PBE predicts that S substituting for N (site 3 of 4) in Sc5InN6 (space group P2/m) (1 in 12) has a theoretical max. energy gap near EF of 0.473 eV and a theoretical E_gap (HOMO-LUMO) of 0.000 eV. PBEsol gives Pb2Ru (100) (space group P4_2/mnm, #136) (slab thickness = 6.7 Å) a mean nearest-neighbor separation of 2.674 Å, a height difference between the highest and lowest nuclei in the film of 4.337 Å and a minimum distance between any two atoms of 2.671 Å. r²SCAN+rVV10 gives the (001) surface of Sc4InN5 (space group I4/m) (4.5 Å film) an E_vac − E_VBM of 4.04 eV. LDA predicts that CGeSi2 (11-20) (space group P3m1, #156) (slab thickness = 5.2 Å) has a near-Fermi-level density of states (DOS, window half-width ≈ 0.2 eV) of 0.487 states/eV per atom. LDA predicts that Br2CuLi (100) (space group Pmn2_1, #31) (slab thickness = 8.0 Å) has a CBM depth below vacuum of 3.03 eV. r²SCAN+rVV10 gives Hf substituting for Zr in TiZrCN (space group R3m) (1 in 7) (remark: doubtful: it includes the strain energy of another functional's geometry) a substitution energy E_sub of -0.24 eV. PET-OMat-S (machine-learned potential) predicts that a neutral Ru vacancy in Ba3CaRu2O9 (space group P63/mmc) (30-atom cell, from the pure elements) has a formation energy of 7.28 eV. PBEsol gives Zr substituting for Y in C15 YIr2 (space group Fd-3m) (12.5% Zr) (remark: doubtful: the average over energy may be far from the value at the Fermi level itself, and can even change the other way) a near-Fermi-level density of states (DOS, window half-width ≈ 0.4 eV) of 0.735 states/eV per atom.